r2SCAN predicts that NaCuC2 [P4/mmm] (+2% equibiaxial strain in (110), other strain components zero) has an average distance from each atom to its closest neighbor of 1.773 Å, a minimum first-shell distance around C of 1.252 Å and a d_max from C to its first coordination shell of 1.252 Å.
rVV10 gives H2Cl3 [Fdd2] (remark: doubtful: the k-mesh, or the interpolation on it, may be too coarse) an average distance from each atom to its closest neighbor of 1.710 Å, a lattice parameter along the a axis of 2.353 Å and an average distance from the Cl site to its 2 nearest neighbors of 2.353 Å.
r2SCAN predicts that Sr4Br3Cl5 [Pm] (shear strain of +5.4% between the [100] and [010] directions) has an average distance from each atom to its closest neighbor of 2.955 Å, a minimum first-shell distance around Br of 3.030 Å and a d_max from Br to its first coordination shell of 3.159 Å.
r2SCAN gives MgNiSb [F-43m] (on the lattice of InNiSb) an average distance from each atom to its closest neighbor of 2.692 Å and an average distance from the Mg site to its 4 nearest neighbors of 2.692 Å.
r2SCAN predicts that Mg2CdSe2Te [Cmc21] (-3% uniaxial strain along [100], other dimensions held) has an average distance from each atom to its closest neighbor of 2.601 Å, a minimum first-shell distance around Mg of 2.551 Å and a d_max from Mg to its first coordination shell of 2.758 Å.
r2SCAN predicts that Mg2CdZn2S5 [I-4m2] (+3% equibiaxial strain in (001), other strain components zero) has an average distance from each atom to its closest neighbor of 2.455 Å, a minimum first-shell distance around Cd of 2.572 Å and a d_max from Cd to its first coordination shell of 2.572 Å.
r2SCAN gives La2Fe2Al2C [C2/m] (+1.6% biaxial strain in the (001) plane, other dimensions held) an average distance from each atom to its closest neighbor of 2.239 Å, a minimum first-shell distance around Al of 2.405 Å and a d_max from Al to its first coordination shell of 2.416 Å.
r2SCAN gives MgRuGa [Pmmm] (+2.4% equibiaxial strain in (100), other strain components zero) an average distance from each atom to its closest neighbor of 2.610 Å, a minimum first-shell distance around Ru of 2.534 Å and a d_max from Ru to its first coordination shell of 2.950 Å.
r2SCAN gives RbMgInCl6 [P312] (in the RbMgBiCl6 lattice) an average distance from each atom to its closest neighbor of 2.655 Å and an average distance from the In site to its 6 nearest neighbors of 2.562 Å.
r2SCAN predicts that RbBe2F5 [C2] (shear strain of +6.75% between the [001] and [010] directions) has an average distance from each atom to its closest neighbor of 1.673 Å, a minimum first-shell distance around Be of 1.487 Å and a d_max from Be to its first coordination shell of 1.580 Å.
r2SCAN+rVV10 gives AlB2N3 [Cm] (+2% equibiaxial strain in (001), other strain components zero) an average distance from each atom to its closest neighbor of 1.543 Å, a minimum first-shell distance around B of 1.478 Å and a d_max from B to its first coordination shell of 1.505 Å.
r2SCAN gives IrPTe [P213] (on the lattice of IrAsTe) an average distance from each atom to its closest neighbor of 2.506 Å and an average distance from the P site to its 4 nearest neighbors of 2.500 Å.
r2SCAN predicts that Sc4PAs3 [Cmmm] (uniaxially strained by +3% along [010], zero transverse strain) has an average distance from each atom to its closest neighbor of 2.711 Å, a minimum first-shell distance around As of 2.718 Å and a d_max from As to its first coordination shell of 2.829 Å.
PBEsol predicts that WC-type NbN [P-6m2] (shear strain of +3% between the [11-20] and [1-100] directions) has an average distance from each atom to its closest neighbor of 2.205 Å, a minimum first-shell distance around N of 2.205 Å and a d_max from N to its first coordination shell of 2.228 Å.
r2SCAN predicts that YBaCuFeO5 [P4mm] (uniaxially strained by +2% along [001], zero transverse strain) (remark: not the ground state) has an average distance from each atom to its closest neighbor of 2.072 Å, a minimum first-shell distance around O of 1.836 Å and a d_max from O to its first coordination shell of 2.006 Å.
r2SCAN gives MgZn2S3 [P3m1] (+1% equibiaxial strain in (0001), other strain components zero) an average distance from each atom to its closest neighbor of 2.361 Å, a minimum first-shell distance around Mg of 2.415 Å and a d_max from Mg to its first coordination shell of 2.461 Å.
r2SCAN predicts that TiPtGe [Pnma] (in the TiNiGe lattice) has an average distance from each atom to its closest neighbor of 2.392 Å and an average distance from the Pt site to its 12 nearest neighbors of 2.689 Å.
r2SCAN predicts that TiNbAl [P6_3/mmc] (shear strain of +3.6% between the [11-20] and [1-100] directions) has an average distance from each atom to its closest neighbor of 2.668 Å, a minimum first-shell distance around Al of 2.641 Å and a d_max from Al to its first coordination shell of 3.031 Å.
r2SCAN predicts that SnPt3Ge2 [P6/mmm] (in the SnCo3Ge2 lattice) has an average distance from each atom to its closest neighbor of 2.426 Å and an average distance from the Pt site to its 10 nearest neighbors of 2.496 Å.
HSE06 predicts that TiNH [F-43m] (+1.5% shear strain between [001] and [110]) has an average distance from each atom to its closest neighbor of 1.958 Å, a minimum first-shell distance around Ti of 1.956 Å and a d_max from Ti to its first coordination shell of 2.096 Å.
r2SCAN gives V6NiPt [Pm-3] (in the Ta6NiPt lattice) an average distance from each atom to its closest neighbor of 2.606 Å and an average distance from the V site to its 14 nearest neighbors of 2.974 Å.
HSE06 predicts that NiPtAg2O4 [P2/m] (uniaxially strained by +3% along [010], zero transverse strain) has an average distance from each atom to its closest neighbor of 2.013 Å, a minimum first-shell distance around Ni of 1.916 Å and a d_max from Ni to its first coordination shell of 1.916 Å.
r2SCAN gives WZrTa2Ge2 [I4mm] (in the HfZrTa2Ge2 lattice) an average distance from each atom to its closest neighbor of 2.742 Å and an average distance from the W site to its 5 nearest neighbors of 2.789 Å.
HSE06 predicts that YAsO4 [I41/a] (on the lattice of ScAsO4) has an average distance from each atom to its closest neighbor of 1.758 Å and an average distance from the Y site to its 8 nearest neighbors of 2.257 Å.